According to DFT-r2SCAN, the (110) surface of TaNbCrFe [P4mm] (8.6 Å film) has a ⟨d_NN⟩ of 2.596 angstrom, a slab thickness between the outermost nuclei of 6.685 angstrom and a shortest nearest-neighbor distance of 2.550 angstrom.
At the DFT-r2SCAN level, the (11-20) face of hexagonal Ti2PBi [P6_3/mmc, No. 194] (7.3 Å slab) shows a ⟨d_NN⟩ of 2.491 angstrom, a slab thickness between the outermost nuclei of 6.099 angstrom and a shortest nearest-neighbor distance of 2.359 angstrom.
At the DFT-r2SCAN level, the (0001) face of rhombohedral Ti4Mo3 [R-3m, No. 166] (12.8 Å slab) shows a ⟨d_NN⟩ of 2.626 angstrom, a slab thickness between the outermost nuclei of 11.30 angstrom and a shortest nearest-neighbor distance of 2.458 angstrom.
According to DFT-r2SCAN, the (100) face of marcasite FeS2 (11.0 Å slab) has a ⟨d_NN⟩ of 2.160 angstrom, a slab thickness between the outermost nuclei of 10.56 angstrom and a shortest nearest-neighbor distance of 2.099 angstrom.